Computed values

r2SCAN on HSE06 geometries gives the point defect Mg(C) in carbon (space group Fd-3m, #227) (charge -1, spin 1/2, about C3v symmetry, nucleus: C with 4 C at 1.52 to 1.55 Å, 2.29 Å from the atom with the most spin, mean of 3 alike) a ∫(ρ↑ − ρ↓) dV over the atom's Voronoi cell of 0.042 electrons.
PBEsol on HSE06 geometries gives interstitial F next to interstitial F in 4H-SiC (space group P63mc) (4H polytype, charge -1, spin 1/2, about Cs symmetry, nucleus: Si with 4 C at 1.81 to 1.90 Å, 1.81 Å from the atom with the most spin, mean of 2 alike) (remark: this charge is never the stable one) a ∫(ρ↑ − ρ↓) dV over the atom's Voronoi cell of 0.013 electrons.
r2SCAN on HSE06 geometries gives N on O's site next to a vacancy of O in monoclinic HfO2 (space group P21/c) (charge 0, spin 1/2, on the O site with 4 Hf at a mean 2.20 Å and the O site with 3 Hf at a mean 2.08 Å, about C1 symmetry, nucleus: N with 4 Hf at 2.08 to 2.20 Å, part of the defect, 4.38 Å from the atom with the most spin) a ∫(ρ↑ − ρ↓) dV over the atom's Voronoi cell of 0.061 electrons.
PBEsol on HSE06 geometries gives the point defect C(i) in silicon (charge +1, spin 1/2, about C2v symmetry, nucleus: Si with 4 Si at 2.29 to 2.36 Å, 3.39 Å from the atom with the most spin, mean of 2 alike) (remark: another electronic state than HSE06's) a ∫(ρ↑ − ρ↓) dV over the atom's Voronoi cell of 0.016 electrons.
r2SCAN on HSE06 geometries gives interstitial O in β-Si3N4 (space group P63/m) (charge +1, spin 1/2, about C1 symmetry, nucleus: Si with 4 N at 1.69 to 1.80 Å, 1.8 Å from the atom with the most spin, the lower in isotropic coupling's size of 2 such) a ∫(ρ↑ − ρ↓) dV over the atom's Voronoi cell of 0.004 electrons.
PBEsol on HSE06 geometries predicts that a V(Ga)-V(As) pair in gallium arsenide (charge +1, spin 1/2, about Cs symmetry, nucleus: Ga with 4 As at 2.44 to 2.48 Å, 2.45 Å from the atom with the most spin, mean of 2 alike) (remark: sensitive to the k-mesh) has a ∫(ρ↑ − ρ↓) dV over the atom's Voronoi cell of 0.021 electrons.
HSE06 predicts that the point defect F(O) in zircon-type hafnium silicate (charge 0, spin 1/2, about Cs symmetry, nucleus: Si with 4 O at 1.64 to 1.66 Å and 1 Si at 2.66 Å, 2.66 Å from the atom with the most spin) (remark: this charge is never the stable one) has a ∫(ρ↑ − ρ↓) dV over the atom's Voronoi cell of 0.098 electrons, a p-projected spin magnetization within the atom's PAW sphere of 0.012 electrons and a d-orbital spin population in the atom's PAW sphere of 0.016 electrons.
PBEsol on HSE06 geometries gives F on O's site next to interstitial H in alpha-quartz SiO2 (space group P3221) (charge +1, spin 1/2, about C1 symmetry, nucleus: Si with 3 O at 1.57 to 1.59 Å and 1 F at 1.79 Å, 1.98 Å from the atom with the most spin) (remark: this charge is never the stable one) a ∫(ρ↑ − ρ↓) dV over the atom's Voronoi cell of 0.019 electrons.